Simulation summary

Carbon substituting for oxygen adjacent to chlorine substituting for oxygen in monoclinic zirconium dioxide (#14) (charge -1, on the O site with 4 Zr at 2.15 to 2.27 Å and the O site with 3 Zr at 2.05 to 2.16 Å, atom: Zr with 5 O at 2.12 to 2.22 Å, 1 C at 2.19 Å and 1 Cl at 2.43 Å, 2.2 Å from the defect) was studied in HSE06 ΔSCF on r2SCAN geometries (remark: such values missed their lab check, which had only other elements), where its core-level Zr 3d binding-energy shift (relative to the perfect crystal) equals -1.29 eV.